Ru2Ir2Cu3Al7 (space group P4mm), -2.4% biaxial strain in the (100) plane
functional: PET-OMAD-S (machine-learned potential)
volume per atom: 12.8 Å3/atom

orthorhombic MoReS2Te2 (space group Imm2), +1% biaxial strain in the (001) plane
functional: PBEsol
longest Mo–neighbour distance in the first coordination sphere: 2.342 angstrom
strain along the (001) plane normal: -1.308 %

FeRu (space group P4/nmm)
functional: MS2
magnetic moment: 1.12 μB/atom

AlSb (space group F-43m), on the lattice of GaSb
functional: PBE+D3(BJ)
Voigt–Reuss–Hill shear modulus: 29.53 GPa
Hill Young's modulus EH: 75.45 GPa
C11: 83.34 GPa
C12: 43.12 GPa
C44: 38.20 GPa
observed: unstrained AlSb (F-43m): shear modulus = 33 GPa (polycrystal, 298 K), C11 = 87.69 GPa (single crystal, 298 K), C12 = 43.41 GPa (single crystal, 298 K); unstrained AlSb (cubic ZnS structure, F-43m): C44 = 41.6 GPa; unstrained AlSb (zincblende, F-43m): Young's modulus = 79.4 GPa (isotropic polycrystal average)

Hf2TaS5Se (space group Cm), +3% biaxial strain in the (001) plane, other dimensions held
functional: PBE
mean density of states in a window of roughly ±0.2 eV centred on EF: 0.320 states/eV per atom

cubic TlPbI3 (space group Pm-3m)
functional: r2SCAN
computed E_gap: 1.64 eV
observed: TlPbI3 (perovskite-like): band gap = 2.3 eV

orthorhombic WTiC (space group Pna21)
functional: r2SCAN
formation energy per atom: -0.54 eV atom⁻¹

B35 FeGe, +1.2% shear strain between [0001] and [1-100]
functional: PBEsol
avg. NN distance rNN: 2.433 angstrom
shortest Fe–neighbor distance in the first coordination shell: 2.427 angstrom
longest Fe–neighbour distance in the first coordination sphere: 2.455 angstrom